DFT results

We ran DFT (PBEsol) on a (010) slab of Br2 Yb1 (space group Pnnm) (6.8 Å film) (remark: 4f levels left out) and found that its electron affinity is 2.80 eV.
When Bi1 Mo4 N12 Y3 (space group C2) is calculated with WC (remark: doubtful: it includes the strain energy of another functional's geometry), the mixing enthalpy with respect to C2/c YMoN3 and C2/c BiMoN3 is 7.495 meV per atom.
We ran HSE06 hybrid DFT on a neutral Ca-on-Ru antisite defect in Ca1 O6 Ru2 (space group P-31m) (27-atom cell) and found that its total spin moment per cell is 0.000 μ_B and its largest local magnetic moment (spin contribution) is 1.754 μ_B.
We ran r²SCAN+D3(BJ)-ATM on a neutral H interstitial defect in Al3 As3 In1 P1 (space group P3m1) (48-atom cell, from the pure elements) (remark: doubtful: it includes the strain energy of another functional's geometry) and found that its formation enthalpy is 1.96 eV.
We ran optPBE-vdW on Ag2 La1 Zn1 (space group R-3m) and found that its electronic DOS in a window of about ±0.2 eV centered on the Fermi energy is 0.729 states/eV per atom and its avg. Fermi velocity vF is 4.687 10⁵ m/s.
We ran DFT-LDA on a (11-20) slab of Cr1 N1 (space group P63/mmc) (6.6 Å film) and found that its net magnetic moment μ is 0.11 Bohr magnetons per atom.
We ran revTPSS on a neutral Ga interstitial in Hf2In4Ga (space group P4/mbm) (28-atom cell) (remark: doubtful) and found that its refractive index at 589 nm is 3.836.
When a (010) slab of Ag1 Ba1 Sb1 Se3 (space group P21/m) (12.7 Å film) is calculated with HSE06 hybrid DFT, the calculated direct band gap is 1.782 eV.
We ran PET-MAD-S 1.6+D3(BJ) (machine-learned potential) on Se3 Te1 Zn4 (space group R-3m) and found that its cell volume per atom is 23.7 Å³ per atom.
When Br incorporated on the Te sublattice in Sb1 Te1 U1 (space group P4/nmm) (1 in 8) is calculated with DFT (PBEsol), the substitution energy E_sub is -0.03 eV.
We ran DFT-LDA on the (110) surface of TiRuRhZn (space group F-43m) (4.3 Å film) and found that its E_vac − EF is 4.59 eV.
When a neutral Y-on-Cu antisite defect in Cr4 Cu3 O12 Y1 (space group Im-3) (40-atom cell, from the pure elements) is calculated with DFT (PBEsol), the formation enthalpy is -6.06 eV.
When the (100) surface of CsKS (space group P4/nmm) (7.6 Å film) is calculated with r2SCAN meta-GGA, the surface energy is 0.30 J/m^2.
When a neutral Ga-on-Zr antisite defect in Ga1 Ni4 Zr1 (space group F-43m) (24-atom cell) is calculated with HSE06 hybrid DFT, the electronic DOS in a window of about ±0.4 eV centered on the Fermi energy is 0.502 states/eV per atom.
We ran rVV10 on In4 S3 Se3 (space group Pm) and found that its cell volume per atom is 26.6 Å³ per atom.
When S incorporated on the Cl sublattice in a sheet of Cl2 Mn1 O2 Sn2 (1 in 10) is calculated with HSE06 hybrid DFT (remark: not the ground state), the electron affinity is 5.03 eV.